formula; functional; remark; formation energy [eV]
threefold-coordinated oxygen vacancy adjacent to La in polar HfO₂ at Δμ(O) = −4 eV; DFT-HSE06; Fermi level 2 eV below the conduction edge; 2.27